DFT results

Within rev-vdW-DF2//r2SCAN+rVV10, MoCl5 adsorbed on H-terminated Si(100)-(2×1) with one H per dimer atom (adsorbed without dissociation, 0.85/nm²) (remark: not checked against measurements; the gap nearly closes, so it's sensitive to the cell and method) is found to have an E_ads (negative for stable adsorption) of -0.72 eV.
GaMe3 adsorbed on amorphous Si2N2O with 1.7 NH2, 3.4 OH and 3.4 NH per nm² (adsorbed without dissociation, 0.85/nm²) was studied in ωB97M-V//r2SCAN+rVV10 (remark: not checked against measurements; one small patch, and a learned potential made the glass; the surface is metastable, as it has a lower form), where its E_ads (negative for stable adsorption) equals -0.97 eV.
O adsorbed on Ge(100)-(2×1):H, one H per dimer atom (areal density of adsorbates: 0.78 nm⁻²) was studied in RPBE-D3//r2SCAN+rVV10 (remark: not checked against measurements; at best metastable, as a reacted form is lower in r2SCAN+rVV10; a bond of the surface opens), where its E_ads (negative for stable adsorption) equals -5.10 eV and its adsorption energy E_ads, with ½ E(O2) as the adsorbate reference equals -2.21 eV.
AlCl3 adsorbed on bare In0.5Ga0.5As(110) (coverage 0.69 per nm², intact) was studied in RPA+rSE@PBEsol//r2SCAN+rVV10 (remark: not checked against measurements; the alloy is an ordered stand-in; counts from the monomer, though the vapour can be largely dimers), where its E_ads (negative for stable adsorption) equals -2.12 eV.